According to r2SCAN meta-GGA, an O atom (bonded to 1 In and 3 Ga; 3.68 Å from the defect) at an O vacancy holding two H (charge +2; as one H on metal and a hydroxyl; the missing O was bonded to 3 In and 1 Zn; nearest metals In at 2.1 Å, In at 2.1 Å, In at 2.6 Å, Zn at 2.7 Å and Ga at 3.2 Å) in amorphous InGaZnO4 (cooled at 3 K/ps) (remark: not checked against measurements; a learned potential made the glass; without the cell's charged background, about 0.2 eV higher per unit of positive charge; with the core hole its sign may differ) has an O 1s XPS binding energy shift (initial-state approximation) referenced to the mean of all O sites in the defect-free film of -0.13 eV and an initial-state chemical shift of the O 1s XPS binding energy from the same atom's defect-free value of 0.11 eV.
At the r2SCAN meta-GGA level, an O atom (bonded to 3 In; 3.05 Å from the defect) at an O vacancy (charge 0; the missing O was bonded to 4 In; nearest metals In at 1.6 Å, In at 2.1 Å, In at 2.1 Å and In at 2.7 Å) in am-In2O3 (remark: not checked against measurements; a learned potential made the glass; it may ionize in a larger cell; with the core hole its sign may differ) shows an O 1s XPS binding energy shift (initial-state approximation) referenced to the mean of all O sites in the defect-free film of -0.28 eV and an initial-state chemical shift of the O 1s XPS binding energy from the same atom's defect-free value of -0.22 eV.
According to r2SCAN meta-GGA, an O atom (bonded to 3 Ga; 2.45 Å from the defect) at an O vacancy (charge 0; the missing O was bonded to 4 Ga; nearest metals Ga at 1.5 Å, Ga at 1.8 Å, Ga at 2.3 Å, Ga at 2.3 Å and Ga at 3.4 Å) in am-Ga2O3 (remark: not checked against measurements; a learned potential made the glass; with the core hole its sign may differ) has an O 1s XPS binding energy shift (initial-state approximation) referenced to the mean of all O sites in the defect-free film of -0.39 eV and an initial-state chemical shift of the O 1s XPS binding energy from the same atom's defect-free value of 0.36 eV.
According to r2SCAN meta-GGA, an O atom (bonded to 2 In and 2 Zn; 3.44 Å from the defect) at interstitial H (charge -1; as H on metal; nearest metals Zn at 1.6 Å, Zn at 1.9 Å, Zn at 2.6 Å, Ga at 2.8 Å and Zn at 3.2 Å) in amorphous 1:1:2 indium-gallium-zinc oxide (remark: not checked against measurements; a learned potential made the glass; usually not the lowest form at this charge; without the cell's charged background, about 0.2 eV higher per unit of positive charge; with the core hole its sign may differ) has an O 1s XPS binding energy shift (initial-state approximation) referenced to the mean of all O sites in the defect-free film of 0.35 eV and an initial-state chemical shift of the O 1s XPS binding energy from the same atom's defect-free value of 0.24 eV.
At the r2SCAN meta-GGA level, an O atom (bonded to 1 In, 1 Ga and 2 Zn; 3.16 Å from the defect) at an O vacancy holding one H (charge -1; as H on metal; the missing O was bonded to 1 In and 2 Ga; nearest metals Ga at 1.9 Å, In at 2.0 Å, Ga at 2.7 Å, Zn at 3.1 Å and Zn at 3.3 Å) in amorphous 2:1:1 indium-gallium-zinc oxide (remark: not checked against measurements; a learned potential made the glass; it may ionize in a larger cell; metals trap two of the electrons, and in HSE06 such forms are almost never as stable as charge +1; without the cell's charged background, about 0.2 eV higher per unit of positive charge; with the core hole its sign may differ) shows an O 1s XPS binding energy shift (initial-state approximation) referenced to the mean of all O sites in the defect-free film of 0.02 eV and an initial-state chemical shift of the O 1s XPS binding energy from the same atom's defect-free value of -0.05 eV.
At the r2SCAN meta-GGA level, an O atom (bonded to 2 Ga and 1 Zn; 3.11 Å from the defect) at an O vacancy (charge 0; the missing O was bonded to 1 In, 1 Ga and 1 Zn; nearest metals Zn at 1.7 Å, In at 1.8 Å, Ga at 2.4 Å, Zn at 2.9 Å and In at 3.2 Å) in amorphous 2:1:2 indium-gallium-zinc oxide (remark: not checked against measurements; a learned potential made the glass; with the core hole its sign may differ) shows an O 1s XPS binding energy shift (initial-state approximation) referenced to the mean of all O sites in the defect-free film of -0.01 eV and an initial-state chemical shift of the O 1s XPS binding energy from the same atom's defect-free value of 0.08 eV.
According to r2SCAN meta-GGA, an O atom (bonded to 2 In and 1 Ga; 3.79 Å from the defect) at interstitial H (charge -1; as a hydroxyl; nearest metals Zn at 2.3 Å, Ga at 2.4 Å, In at 2.6 Å, In at 2.6 Å and In at 2.9 Å) in amorphous In-Ga-Zn oxide (In:Ga:Zn = 10:1:1) (remark: not checked against measurements; a learned potential made the glass; it may ionize in a larger cell; metals trap two of the electrons, and in HSE06 such forms are almost never as stable as charge +1; includes a lasting rearrangement of the glass; without the cell's charged background, about 0.2 eV higher per unit of positive charge; with the core hole its sign may differ) has an O 1s XPS binding energy shift (initial-state approximation) referenced to the mean of all O sites in the defect-free film of 0.27 eV and an initial-state chemical shift of the O 1s XPS binding energy from the same atom's defect-free value of -0.04 eV.